Relaxed structures from a DFT study of these cases:
- an O vacancy with added F near the interface of amorphous ZrO2 on amorphous Al2O3
- an O vacancy near the interface of amorphous ZrO2 on amorphous Al2O3

They can include metastable forms and reference structures, such as a clean host or a free molecule. Learned potentials proposed many of the starting structures, and made any amorphous part.

A periodic cell (Al52FO158Zr40, charge +1), relaxed in r2SCAN:
251
Lattice="11 0 0 0 11 0 0 0 23.5601" pbc="T T T"
O 0.734 4.483 0.143
Al 3.296 7.111 0.132
Zr 0.043 6.538 0.17
Zr 4.665 2.229 0.445
O 7.2 7.309 0.374
Zr 1.162 9.449 0.413
O 9.656 3.069 0.511
O 2.359 0.129 0.595
O 3.743 5.381 0.57
Zr 8.183 1.763 0.837
O 10.17 8.293 1.059
Zr 8.115 8.934 1.066
Zr 4.539 9.952 1.073
O 1.717 7.528 1.274
O 4.429 7.736 1.44
O 8.674 10.93 1.421
O 7.45 5.022 1.578
O 0.89 1.923 1.67
O 6.373 9.808 1.773
Zr 5.354 5.742 1.915
O 4.376 1.05 2.011
O 5.03 3.64 2.002
O 10.236 5.855 2.11
Zr 0.034 3.784 2.163
O 0.823 9.791 2.415
O 6.998 1.591 2.593
O 3.387 9.847 2.732
Zr 2.13 0.581 2.783
O 1.646 4.312 3.07
Zr 10.679 8.036 3.078
O 8.541 8.93 3.122
Zr 3.014 7.916 3.286
Zr 8.316 5.347 3.393
O 3.97 6.124 3.408
O 6.675 6.716 3.354
Zr 7.457 10.765 3.489
Zr 5.219 2.356 3.607
O 9.511 3.597 3.561
O 1.289 7.043 3.916
O 3.348 1.554 4.149
O 9.115 0.747 4.19
O 6.96 3.92 4.196
O 9.415 6.949 4.398
O 1.009 0.752 4.468
O 6.056 9.562 4.467
Zr 2.667 4.988 4.628
O 4.417 3.894 4.683
Zr 7.47 7.945 4.874
Zr 8.383 2.505 5.017
O 10.925 8.959 4.973
O 6.517 1.422 5.138
O 3.455 8.375 5.197
Zr 10.438 10.839 5.518
O 8.471 9.7 5.619
O 1.819 3.398 5.655
O 7.531 5.98 5.679
Zr 2.36 1.418 5.996
Zr 5.835 4.752 5.959
Zr 10.897 7.153 6.091
O 1.596 5.922 6.178
Zr 4.793 9.463 6.181
O 10.063 1.986 6.277
O 10.196 5.173 6.293
O 4.162 0.434 6.37
O 4.153 5.89 6.449
O 7.706 3.468 6.7
O 6.523 8.325 6.67
O 1.318 10.868 6.775
O 4.864 3.266 7.17
Zr 0.748 4.132 7.23
Zr 5.795 1.452 7.455
Zr 8.495 5.257 7.529
O 1.114 8.101 7.459
O 7.816 0.831 7.632
O 9.376 7.343 7.634
Zr 7.837 9.72 7.573
O 9.946 10.47 7.573
Zr 2.887 6.918 7.669
O 1.599 2.332 7.94
O 6.428 5.336 7.94
O 3.772 8.759 7.985
O 5.853 10.384 7.959
Zr 9.583 1.635 8.251
O 10.013 3.762 8.434
Zr 0.762 9.886 8.459
O 1.555 5.465 8.561
O 4.074 1.086 9.035
Zr 5.092 4.276 8.988
O 6.22 2.492 9.196
O 4.086 6.098 9.425
O 0.021 0.763 9.532
O 8.402 9.32 9.493
O 8.581 5.613 9.557
Zr 4.325 10.076 9.565
Zr 2.213 1.792 9.846
O 3.238 3.646 9.804
O 2.207 10.47 9.818
Zr 9.463 7.472 9.914
O 0.071 8.72 10.031
O 8.945 2.196 10.112
O 5.781 8.53 10.17
O 2.288 7.413 10.355
Zr 2.145 5.336 10.508
O 0.825 3.727 10.65
Zr 9.586 4.09 10.617
O 5.801 10.986 10.764
Zr 5.466 1.94 11.018
O 5.573 4.111 11.027
O 10.624 6.096 11.099
Zr 4.466 7.309 11.099
Zr 7.282 9.653 11.183
Zr 10.138 0.887 11.461
O 3.596 1.606 11.546
O 3.675 9.154 11.467
O 8.441 7.873 11.595
Zr 1.55 8.972 11.586
O 1.204 1.469 11.824
O 8.172 0.385 11.91
O 8.216 4.52 12.132
Al 6.492 4.874 12.245
O 3.267 5.914 12.249
O 6.15 6.61 12.224
O 10.126 2.779 12.272
O 10.881 10.099 12.26
Al 0.835 3.226 12.388
O 6.355 2.132 12.863
Al 10.747 6.317 12.875
Al 2.606 1.261 13.013
Al 7.54 7.39 13.119
O 1.123 7.477 13.056
O 0.606 4.813 13.228
O 6.969 9.14 13.169
O 2.065 10.415 13.336
Al 8.023 1.39 13.467
O 2.212 3.001 13.545
O 9.073 6.366 13.701
O 9.732 0.741 13.811
Al 2.724 6.606 13.822
O 4.076 0.724 13.974
O 6.57 4.66 14.011
Al 0.25 10.658 13.993
Al 8.368 4.59 14.086
O 3.551 8.198 14.139
Al 5.521 1.605 14.335
O 8.584 2.859 14.398
Al 3.5 10.016 14.4
O 6.935 0.558 14.703
O 4.337 5.955 14.834
Al 6.845 9.787 14.806
O 0.875 1.205 14.854
Al 1.483 4.023 14.871
O 6.749 7.335 14.916
Al 10.166 2.113 14.998
O 1.897 5.778 15.243
Al 4.923 7.628 15.195
Al 5.406 4.689 15.299
O 5.173 9.607 15.373
O 10.771 9.669 15.387
O 5.163 2.885 15.538
O 10.782 3.793 15.472
O 8.193 9.213 15.799
O 8.379 5.201 15.946
O 2.864 10.527 15.979
Al 8.191 7.33 16.059
Al 1.988 1.119 16.286
O 2.269 3.049 16.283
O 9.5 1.233 16.38
O 9.971 7.058 16.375
Al 9.296 10.441 16.511
Al 10.174 5.132 16.581
Al 0.001 8.478 16.673
Al 2.072 6.232 16.948
O 4.393 7.824 16.91
O 5.842 4.917 17.061
Al 4.197 9.902 17.109
Al 5.367 2.552 17.289
O 1.556 7.88 17.335
F 0.801 0.927 17.48
O 4.595 0.893 17.504
O 7.118 2.783 17.53
Al 7.623 4.596 17.478
O 0.659 5.376 17.547
Al 8.479 1.676 17.708
O 7.392 7.228 17.68
O 7.957 0.01 17.79
O 10.256 9.67 17.814
O 3.188 1.269 17.852
Al 2.529 3.606 17.937
O 9.493 4.265 18.037
O 3.198 5.345 17.979
Al 5.724 7.798 18.067
O 5.645 9.547 18.232
O 2.983 9.903 18.478
O 4.32 3.315 18.553
Al 4.911 5.103 18.636
Al 2.093 8.515 18.925
Al 7.061 10.2 19.019
O 1.224 3.482 19.144
O 7.584 5.091 19.204
O 9.09 2.055 19.285
Al 0.127 5.005 19.259
O 5.346 6.689 19.358
Al 8.039 6.895 19.442
Al 10.767 10.398 19.361
Al 2.819 0.333 19.563
O 9.776 6.697 19.615
Al 8.791 3.82 19.754
O 7.745 8.774 19.771
O 0.621 8.915 19.799
O 1.024 0.519 19.883
O 1.159 6.203 20.139
O 3.034 7.884 20.244
O 6.751 0.415 20.317
O 2.866 1.949 20.387
Al 1.115 2.231 20.411
O 5.327 4.484 20.413
O 9.511 10.824 20.518
Al 4.013 3.228 20.584
Al 10.989 7.486 20.591
Al 8.305 1.294 20.723
O 10.253 4.198 20.707
O 3.845 10.562 20.826
Al 2.696 6.281 21.05
O 7.848 3.05 21.062
Al 5.737 6.067 21.206
O 7.327 6.864 21.175
O 2.972 4.49 21.353
Al 4.025 8.803 21.443
Al 5.357 0.237 21.497
Al 7.317 8.59 21.501
O 5.103 2.232 21.598
O 5.737 9.301 21.742
Al 6.413 3.436 21.901
O 4.352 6.922 21.969
O 0.499 2.396 22.082
O 0.042 7.997 22.28
Al 9.593 10.635 22.276
O 8.528 1.016 22.482
Al 10.361 3.824 22.543
O 6.366 5.047 22.617
O 8.489 9.305 22.587
O 1.962 6.325 22.679
O 9.43 5.46 22.927
Al 2.496 4.513 23.139
O 3.151 8.899 23.076
O 0.118 10.939 23.058
O 5.158 0.333 23.254
O 2.784 2.742 23.436
Al 1.293 1.502 23.503
O 6.618 2.674 23.53
Al 7.761 5.71 23.497

A periodic cell (Al52FO158Zr40, charge +1), relaxed in r2SCAN:
251
Lattice="11 0 0 0 11 0 0 0 23.5601" pbc="T T T"
Al 3.203 7.164 0.11
O 0.656 4.524 0.163
Zr 10.963 6.565 0.211
Zr 4.573 2.264 0.433
Zr 1.054 9.488 0.418
O 7.032 7.272 0.503
O 2.26 0.167 0.593
O 9.555 3.114 0.561
O 3.662 5.439 0.556
Zr 8.091 1.787 0.847
O 10.052 8.305 1.086
Zr 7.993 8.932 1.103
Zr 4.445 9.999 1.061
O 1.627 7.565 1.277
O 4.333 7.799 1.413
O 8.591 10.934 1.395
O 7.395 4.996 1.603
O 0.809 1.951 1.682
O 6.276 9.856 1.778
Zr 5.311 5.804 1.872
O 4.317 1.076 1.99
O 4.964 3.678 1.996
O 10.171 5.869 2.127
Zr 10.974 3.808 2.187
O 0.725 9.824 2.418
O 6.935 1.608 2.591
O 3.296 9.88 2.726
Zr 2.066 0.616 2.783
O 1.601 4.336 3.066
Zr 10.603 8.064 3.086
O 8.461 8.946 3.139
Zr 2.942 7.94 3.278
Zr 8.249 5.337 3.416
O 3.911 6.154 3.37
O 6.613 6.708 3.377
Zr 7.391 10.789 3.521
Zr 5.181 2.395 3.591
O 9.472 3.611 3.597
O 1.217 7.063 3.926
O 3.307 1.596 4.124
O 9.085 0.741 4.176
O 6.916 3.899 4.222
O 9.363 6.957 4.407
O 0.984 0.763 4.482
O 6.016 9.541 4.469
Zr 2.649 4.994 4.609
O 4.392 3.916 4.699
Zr 7.433 7.937 4.88
Zr 8.357 2.494 5.028
O 10.88 8.964 4.983
O 6.511 1.387 5.116
O 3.403 8.387 5.178
Zr 10.412 10.846 5.516
O 1.804 3.393 5.631
O 8.431 9.709 5.62
O 7.508 5.954 5.691
Zr 2.366 1.415 5.993
Zr 5.803 4.756 5.996
Zr 10.898 7.137 6.065
O 1.599 5.914 6.171
Zr 4.763 9.441 6.168
O 4.179 0.414 6.288
O 10.046 1.957 6.272
O 10.19 5.159 6.282
O 4.158 5.92 6.45
O 7.711 3.434 6.722
O 6.503 8.297 6.673
O 1.337 10.853 6.768
O 4.866 3.238 7.191
Zr 0.744 4.118 7.207
Zr 5.774 1.407 7.451
Zr 8.491 5.228 7.528
O 1.095 8.079 7.457
O 7.802 0.797 7.64
O 9.37 7.318 7.619
Zr 7.827 9.689 7.565
O 9.955 10.452 7.567
Zr 2.874 6.903 7.695
O 1.609 2.328 7.909
O 5.84 10.349 7.939
O 6.428 5.284 7.981
O 3.754 8.749 7.986
Zr 9.574 1.601 8.247
O 10.029 3.72 8.418
Zr 0.793 9.876 8.442
O 1.539 5.446 8.55
O 3.999 0.995 8.874
Zr 5.11 4.19 9.04
O 6.191 2.395 9.241
O 4.112 6.046 9.419
O 0.06 0.746 9.505
O 8.453 9.272 9.462
O 8.638 5.574 9.554
Zr 4.342 10.052 9.557
Zr 2.286 1.782 9.786
O 3.227 3.647 9.784
Zr 9.536 7.43 9.863
O 2.226 10.416 9.852
O 0.101 8.727 10.042
O 8.96 2.16 10.108
O 5.825 8.498 10.14
O 2.32 7.416 10.261
Zr 2.13 5.339 10.493
O 0.852 3.691 10.644
Zr 9.647 4.034 10.592
O 5.872 10.948 10.701
O 5.607 4.031 11.079
O 10.736 6.049 11.064
Zr 4.527 7.257 11.058
Zr 7.346 9.606 11.137
Zr 5.695 1.884 11.171
Zr 10.258 0.826 11.443
O 3.766 1.606 11.468
O 8.528 7.803 11.537
Zr 1.603 8.944 11.548
O 3.72 9.102 11.484
O 1.345 1.434 11.769
O 8.289 0.337 11.895
O 8.286 4.447 12.123
O 10.196 2.716 12.242
O 3.278 5.93 12.198
O 6.223 6.544 12.161
Al 6.567 4.816 12.254
O -0.001 10.089 12.307
Al 0.906 3.157 12.376
Al 10.829 6.264 12.843
Al 2.809 1.236 12.932
O 6.523 2.13 12.996
Al 7.636 7.291 13.049
O 1.174 7.448 13.024
O 7.07 9.025 13.079
O 0.718 4.764 13.221
O 2.146 10.51 13.447
Al 8.204 1.371 13.451
O 2.223 2.867 13.59
O 9.171 6.29 13.663
O 9.926 0.789 13.832
Al 2.764 6.606 13.796
O 4.304 0.647 13.871
O 6.683 4.677 14.021
Al 8.458 4.547 14.101
Al 0.364 10.68 14.068
O 3.551 8.202 14.172
Al 3.603 10.011 14.395
O 7.197 0.35 14.522
Al 5.731 1.473 14.532
O 8.699 2.829 14.462
O 4.413 5.91 14.631
Al 7.002 9.614 14.717
Al 1.562 4.051 14.864
O 6.841 7.324 14.865
Al 10.264 2.104 15.125
Al 4.966 7.548 15.147
O 0.895 1.139 15.207
Al 5.432 4.667 15.227
O 1.986 5.803 15.252
O 5.307 9.451 15.296
O 10.81 9.634 15.381
O 5.204 2.926 15.484
O 10.867 3.811 15.521
O 8.248 9.159 15.876
O 8.424 5.216 15.967
O 3.208 10.731 16.048
Al 8.215 7.289 16.085
O 2.422 3.158 16.229
O 5.972 0.693 16.345
Al 2.257 1.286 16.297
O 9.988 7.07 16.377
O 9.591 1.214 16.506
Al 10.23 5.175 16.596
Al 9.322 10.421 16.558
Al 0.043 8.458 16.656
O 4.444 7.429 16.829
Al 4.788 10.386 16.8
Al 2.2 6.234 16.979
O 5.794 4.79 17.096
Al 5.49 2.812 17.278
O 1.609 7.915 17.34
O 5.088 1.089 17.535
O 7.265 2.885 17.538
Al 7.662 4.682 17.52
O 0.683 5.503 17.538
O 7.35 7.145 17.675
Al 8.483 1.658 17.77
O 10.372 9.701 17.818
O 8.058 10.962 17.905
O 2.481 1.498 18.019
Al 2.504 3.39 18.007
Al 5.65 7.738 18.018
O 9.545 4.4 18.122
O 3.155 5.262 18.1
O 5.562 9.52 18.151
F 2.531 10.045 18.529
O 4.314 3.248 18.649
Al 4.843 5.091 18.696
Al 1.905 8.491 18.975
Al 6.968 10.221 19.016
O 1.119 3.571 19.138
Al 0.093 5.081 19.213
O 9.089 2.079 19.349
O 7.548 5.095 19.264
O 5.337 6.689 19.381
Al 10.604 10.399 19.445
Al 7.924 6.9 19.497
Al 2.545 0.567 19.564
O 9.661 6.78 19.691
O 7.583 8.764 19.748
O 0.736 0.682 19.801
Al 8.773 3.849 19.798
O 0.525 8.977 19.928
O 1.087 6.334 20.109
O 3.019 7.949 20.162
O 6.653 0.449 20.293
Al 0.86 2.387 20.439
O 5.255 4.511 20.479
O 2.626 2.048 20.561
Al 3.889 3.255 20.597
O 9.335 10.772 20.58
Al 8.21 1.312 20.748
O 10.248 4.217 20.747
Al 10.868 7.527 20.673
O 3.706 10.646 20.662
Al 2.627 6.339 21.031
O 7.78 3.079 21.078
Al 5.645 6.103 21.255
O 7.23 6.909 21.252
Al 5.206 0.317 21.428
O 2.886 4.561 21.351
Al 3.902 8.893 21.402
Al 7.175 8.647 21.482
O 5.005 2.249 21.561
O 5.598 9.377 21.673
Al 6.314 3.473 21.875
O 4.247 6.982 21.955
O 0.344 2.42 22.152
O 10.935 8.047 22.347
Al 9.447 10.63 22.348
O 8.415 1.036 22.501
Al 10.265 3.864 22.599
O 8.327 9.296 22.622
O 6.271 5.066 22.661
O 1.863 6.38 22.66
O 9.34 5.498 22.944
O 3.034 8.953 23.033
Al 2.413 4.568 23.136
O 0.003 10.95 23.061
O 4.986 0.357 23.193
O 2.694 2.796 23.443
Al 1.207 1.545 23.512
O 6.52 2.675 23.503
Al 7.676 5.721 23.531

A periodic cell (Al52FO158Zr40, net moment 1 μB), relaxed in r2SCAN:
251
Lattice="11 0 0 0 11 0 0 0 23.5601" pbc="T T T"
O 0.736 4.512 0.142
Zr 0.056 6.561 0.126
Al 3.282 7.1 0.114
Zr 4.666 2.251 0.438
O 7.162 7.299 0.432
Zr 1.146 9.459 0.378
O 9.637 3.082 0.5
O 3.742 5.38 0.549
O 2.349 0.138 0.571
Zr 8.167 1.76 0.775
O 10.157 8.291 1.037
Zr 8.111 8.937 1.042
Zr 4.53 9.955 1.06
O 1.7 7.521 1.257
O 4.414 7.731 1.431
O 8.64 10.937 1.427
O 7.457 5.02 1.572
O 0.885 1.935 1.668
O 6.357 9.788 1.77
Zr 5.363 5.762 1.89
O 4.345 1.069 2.004
O 5.035 3.654 1.999
O 10.247 5.87 2.106
Zr 0.03 3.808 2.152
O 0.815 9.785 2.393
O 6.976 1.599 2.551
O 3.38 9.852 2.717
Zr 2.123 0.584 2.769
O 1.634 4.304 3.088
Zr 10.673 8.024 3.056
O 8.538 8.929 3.108
Zr 3.004 7.913 3.259
Zr 8.308 5.343 3.383
O 3.96 6.12 3.39
O 6.664 6.706 3.363
Zr 7.448 10.782 3.443
Zr 5.212 2.363 3.599
O 9.512 3.601 3.561
O 1.287 7.039 3.905
O 3.338 1.556 4.147
O 9.097 0.736 4.204
O 6.964 3.925 4.204
O 9.407 6.945 4.394
O 1.003 0.743 4.463
O 6.072 9.581 4.465
Zr 2.669 4.997 4.628
O 4.417 3.896 4.69
Zr 7.468 7.952 4.868
Zr 8.381 2.508 5.022
O 10.931 8.952 4.96
O 6.513 1.432 5.116
O 3.46 8.392 5.162
Zr 10.434 10.824 5.518
O 8.498 9.658 5.645
O 1.829 3.397 5.668
O 7.517 5.991 5.704
Zr 2.352 1.413 5.99
Zr 5.826 4.758 5.973
Zr 10.886 7.146 6.084
O 1.583 5.923 6.173
Zr 4.788 9.467 6.164
O 10.061 1.989 6.284
O 10.18 5.163 6.293
O 4.159 0.439 6.366
O 4.141 5.9 6.445
O 7.694 3.464 6.706
O 6.51 8.333 6.665
O 1.31 10.861 6.772
O 4.86 3.264 7.189
Zr 0.729 4.121 7.223
Zr 5.786 1.451 7.472
Zr 8.482 5.253 7.54
O 1.101 8.101 7.452
O 7.812 0.831 7.633
O 9.377 7.323 7.649
Zr 7.827 9.719 7.577
O 9.942 10.473 7.582
Zr 2.87 6.918 7.683
O 1.564 2.321 7.953
O 6.413 5.321 7.96
O 3.761 8.761 7.968
O 5.843 10.386 7.958
Zr 9.585 1.631 8.263
O 9.999 3.758 8.447
O 1.523 5.46 8.55
Zr 0.753 9.883 8.459
O 4.041 1.077 9.026
Zr 5.088 4.249 9.019
O 6.203 2.465 9.232
O 4.081 6.082 9.421
O 8.384 9.302 9.492
O 0.01 0.753 9.552
O 8.56 5.605 9.571
Zr 4.312 10.073 9.555
O 3.213 3.65 9.789
O 2.193 10.47 9.816
Zr 2.209 1.794 9.857
Zr 9.449 7.461 9.917
O 0.052 8.718 10.03
O 8.937 2.181 10.127
O 5.771 8.522 10.159
O 2.281 7.428 10.29
Zr 2.12 5.34 10.491
Zr 9.564 4.079 10.638
O 0.825 3.717 10.678
O 5.793 10.974 10.752
Zr 5.493 1.921 11.094
O 5.543 4.077 11.068
O 10.609 6.075 11.104
Zr 4.457 7.306 11.086
Zr 7.269 9.643 11.193
O 3.66 9.155 11.445
Zr 10.14 0.883 11.486
O 3.606 1.63 11.58
O 8.433 7.867 11.603
Zr 1.541 8.978 11.568
O 1.213 1.451 11.848
O 8.174 0.364 11.934
O 8.184 4.481 12.149
O 3.216 5.926 12.199
O 6.136 6.582 12.2
O 10.125 2.784 12.284
Al 6.461 4.847 12.289
O 10.876 10.085 12.275
Al 0.834 3.209 12.417
O 6.363 2.087 12.929
Al 10.729 6.328 12.877
O 1.102 7.499 12.994
Al 2.628 1.242 13.056
Al 7.513 7.362 13.115
O 0.629 4.838 13.242
O 6.911 9.107 13.154
O 2.048 10.416 13.404
Al 8.038 1.357 13.513
O 2.141 2.948 13.629
O 9.057 6.343 13.692
O 9.766 0.745 13.817
Al 2.72 6.643 13.785
O 4.111 0.642 13.983
O 6.544 4.631 14.049
Al 0.228 10.613 14.026
Al 8.334 4.562 14.131
O 3.587 8.196 14.069
Al 5.538 1.528 14.43
O 8.617 2.835 14.442
Al 3.514 9.967 14.445
O 6.969 0.479 14.713
O 4.307 5.898 14.662
Al 1.496 4.207 14.83
Al 6.813 9.714 14.817
O 6.736 7.284 14.886
O 0.823 1.123 15.017
Al 10.19 2.091 15.072
O 1.838 6.017 15.233
Al 4.897 7.543 15.171
Al 5.291 4.625 15.299
O 10.791 9.631 15.449
O 5.168 2.849 15.535
O 10.877 3.764 15.539
O 5.167 9.489 15.452
O 8.191 9.14 15.747
O 8.407 5.164 15.95
Al 8.188 7.273 16.034
O 2.891 10.414 16.049
O 2.68 3.941 16.174
O 9.968 7.005 16.338
Al 1.748 0.696 16.438
O 9.505 1.161 16.427
Al 10.245 5.149 16.615
Al 9.236 10.34 16.561
Al 10.983 8.395 16.726
O 4.296 7.4 16.856
O 5.789 4.949 17.043
Al 2.28 6.305 17.001
Al 4.332 10.266 17.183
O 5.16 0.76 17.337
O 2.442 2.005 17.294
Al 5.346 2.429 17.289
O 1.608 7.962 17.368
O 7.129 2.844 17.494
Al 7.567 4.632 17.454
O 0.743 5.486 17.544
F 0.622 0.171 17.649
O 7.361 7.176 17.639
Al 8.372 1.623 17.67
O 7.903 10.944 17.768
Al 2.48 3.649 17.943
O 10.04 9.42 17.868
Al 5.628 7.635 17.985
O 9.595 4.36 18.105
O 5.515 9.356 18.243
O 3.175 5.391 18.301
O 2.984 10.216 18.532
O 4.345 3.255 18.578
Al 4.914 5.04 18.663
Al 2.177 8.688 18.875
Al 6.918 10.159 18.95
O 9.056 2.034 19.22
O 1.164 3.577 19.173
Al 0.095 5.084 19.236
O 7.595 5.093 19.19
Al 10.742 10.442 19.23
O 5.395 6.628 19.386
Al 8.016 6.92 19.423
O 9.761 6.799 19.631
Al 8.794 3.804 19.72
O 7.662 8.772 19.733
O 0.697 9.034 19.77
Al 2.67 0.311 19.879
O 0.905 0.604 20.003
O 1.112 6.255 20.176
O 3.074 7.942 20.176
O 6.694 0.375 20.287
O 2.818 1.984 20.337
Al 1.048 2.341 20.412
O 9.475 10.794 20.447
Al 4.022 3.213 20.526
O 5.371 4.44 20.451
Al 0.015 7.598 20.549
Al 8.267 1.257 20.659
O 10.215 4.201 20.729
O 7.813 3.012 21.006
Al 2.699 6.282 20.955
O 3.771 10.56 21.012
Al 5.753 6.067 21.191
O 7.343 6.876 21.203
O 2.986 4.489 21.319
Al 5.354 0.24 21.529
Al 7.307 8.613 21.458
Al 4.031 8.772 21.468
O 5.067 2.202 21.591
Al 6.386 3.446 21.843
O 5.727 9.308 21.764
O 4.347 6.926 21.936
O 0.501 2.446 22.11
Al 9.604 10.621 22.199
O 0.095 8.083 22.266
O 8.517 0.992 22.434
Al 10.346 3.851 22.541
O 6.367 5.05 22.617
O 1.974 6.332 22.632
O 8.489 9.297 22.563
O 9.428 5.496 22.937
O 0.097 10.959 23.044
Al 2.497 4.524 23.093
O 3.144 8.884 23.09
O 5.214 0.351 23.291
O 2.784 2.754 23.427
Al 1.284 1.524 23.499
O 6.612 2.693 23.489
Al 7.753 5.726 23.486
